Crystal  Space group  System  Functional  Remark  Result
MoPt3Cu2  P4/mmm  (110) surface, 11.7 Å film  vdW-DF  -  DOS within ~0.2 eV of EF 0.821 states/eV per atom
Ta3Mo4  I4/mmm  -  PET-MAD-S 1.6 (machine-learned potential)  without LO-TO splitting  highest-frequency Γ mode without LO–TO splitting 247 cm-1
orthorhombic RaSrCdSb2  Cmc2_1  -  HSE06 hybrid DFT  -  calculated widest band gap in the vicinity of the Fermi level 0.971 eV; calculated energy gap between occupied and unoccupied states 0.971 eV
YFeF6  Fm-3m  (110) surface, 8.7 Å film  r2SCAN meta-GGA  -  net magnetization 0.61 μ_B/atom